[r2SCAN+rVV10] monoclinic Tl2SiSe2S (C2/m, no. 12) (remark: elastically unstable): elastic constant (C44) = 5.5 GPa, elastic constant (C55) = 16.0 GPa, elastic constant (C66) = -1.4 GPa, elastic constant (C15) = 9.7 GPa, elastic constant (C25) = -0.9 GPa, elastic constant (C35) = -4.0 GPa
[r2SCAN+rVV10] cubic NpCsSe3 (Pm-3m, no. 221): elastic constant (C11) = 115 GPa, elastic constant (C12) = 11.0 GPa, elastic constant (C44) = 14.6 GPa
[DFT-r2SCAN] orthorhombic Cu4Sr3Si4 (Immm, no. 71): elastic constant (C44) = 45.0 GPa, elastic constant (C55) = 42.4 GPa, elastic constant (C66) = 39.0 GPa
[DFT-r2SCAN] tetragonal AlFe2 (I4/mmm, no. 139): elastic constant (C11) = 193 GPa, elastic constant (C12) = 143 GPa, elastic constant (C13) = 111 GPa, elastic constant (C33) = 228 GPa, elastic constant (C44) = 112 GPa, elastic constant (C66) = 112 GPa
[DFT-r2SCAN] monoclinic GaAgMg4 (C2/m, no. 12): elastic constant (C44) = 40.1 GPa, elastic constant (C55) = 27.5 GPa, elastic constant (C66) = 36.6 GPa, elastic constant (C15) = -15.4 GPa, elastic constant (C25) = 2.3 GPa, elastic constant (C35) = 12.4 GPa
[DFT-r2SCAN] tetragonal Rh5Sc3B2 (P4/mbm, no. 127): elastic constant (C11) = 304 GPa, elastic constant (C12) = 125 GPa, elastic constant (C13) = 134 GPa, elastic constant (C33) = 308 GPa, elastic constant (C44) = 91.5 GPa, elastic constant (C66) = 107 GPa
[DFT-r2SCAN] cubic BiPtMg (F-43m, no. 216): elastic constant (C11) = 134 GPa, elastic constant (C12) = 71.4 GPa, elastic constant (C44) = 34.2 GPa
[DFT-r2SCAN] orthorhombic indium antimonate (Cmmm, no. 65): elastic constant (C11) = 458 GPa, elastic constant (C12) = 27.4 GPa, elastic constant (C13) = 160 GPa, elastic constant (C22) = 279 GPa, elastic constant (C23) = 115 GPa, elastic constant (C33) = 409 GPa
[r2SCAN+rVV10] CePdBi (F-43m): elastic constant (C11) = 140 GPa, elastic constant (C12) = 51.2 GPa, elastic constant (C44) = 32.5 GPa
[DFT-r2SCAN] monoclinic Al3CoY3 (C2/m, no. 12): elastic constant (C46) = 9.1 GPa
[r2SCAN+U] rhombohedral PtNiF6 (R-3, no. 148): elastic constant (C11) = 79.2 GPa, elastic constant (C12) = 14.0 GPa, elastic constant (C13) = 44.0 GPa, elastic constant (C33) = 102 GPa, elastic constant (C44) = 51.6 GPa, elastic constant (C14) = -22.4 GPa
[r2SCAN+rVV10] monoclinic palladium disulfide (C2/m, no. 12): elastic constant (C44) = 57.4 GPa, elastic constant (C55) = 16.8 GPa, elastic constant (C66) = 2.8 GPa, elastic constant (C15) = 1.0 GPa, elastic constant (C25) = -5.1 GPa, elastic constant (C35) = -3.2 GPa
[DFT-r2SCAN] monoclinic Nb10Ti (C2/m, no. 12): elastic constant (C46) = -18.3 GPa
[DFT-r2SCAN] triclinic NbMgYBaO6 (P1, no. 1): elastic constant (C24) = 21.2 GPa, elastic constant (C25) = 7.0 GPa, elastic constant (C26) = 13.0 GPa, elastic constant (C34) = 4.6 GPa, elastic constant (C35) = 8.9 GPa, elastic constant (C36) = 4.2 GPa
[r2SCAN+rVV10] monoclinic La3Ge3Br2 (C2/m, no. 12): elastic constant (C46) = -2.9 GPa
[DFT-r2SCAN] Pd8Sb2As (C2/m): elastic constant (C46) = 2.2 GPa
[DFT-r2SCAN] monoclinic Zn2Zr4O (C2/m, no. 12): elastic constant (C44) = 81.6 GPa, elastic constant (C55) = 72.1 GPa, elastic constant (C66) = 96.5 GPa, elastic constant (C15) = -1.3 GPa, elastic constant (C25) = 3.5 GPa, elastic constant (C35) = 1.4 GPa
[r2SCAN+rVV10] monoclinic Al2LaBa2P4 (C2/m, no. 12): elastic constant (C46) = -0.9 GPa
[DFT-r2SCAN] monoclinic Al5Pd2 (C2/c, no. 15): elastic constant (C44) = 69.3 GPa, elastic constant (C55) = 65.4 GPa, elastic constant (C66) = 41.1 GPa, elastic constant (C15) = 9.0 GPa, elastic constant (C25) = 2.9 GPa, elastic constant (C35) = 8.1 GPa
[DFT-r2SCAN] Sc2FeGeSi (C2/m): elastic constant (C11) = 195 GPa, elastic constant (C12) = 64.0 GPa, elastic constant (C13) = 49.4 GPa, elastic constant (C22) = 205 GPa, elastic constant (C23) = 62.4 GPa, elastic constant (C33) = 207 GPa
[DFT-r2SCAN] cubic SnCoGe (F-43m, no. 216): elastic constant (C11) = 181 GPa, elastic constant (C12) = 89.9 GPa, elastic constant (C44) = 29.9 GPa
[DFT-r2SCAN] monoclinic Mg6Se5S (C2/m, no. 12): elastic constant (C46) = -2.6 GPa
[r2SCAN+rVV10] triclinic C10H12N4OS (P-1, no. 2): elastic constant (C24) = 12.5 GPa, elastic constant (C25) = -6.4 GPa, elastic constant (C26) = -5.3 GPa, elastic constant (C34) = 4.3 GPa, elastic constant (C35) = -1.9 GPa, elastic constant (C36) = -5.8 GPa
[DFT-r2SCAN] YAu4Zn2 (I4/mmm): elastic constant (C11) = 163 GPa, elastic constant (C12) = 126 GPa, elastic constant (C13) = 81.8 GPa, elastic constant (C33) = 216 GPa, elastic constant (C44) = 16.6 GPa, elastic constant (C66) = 23.5 GPa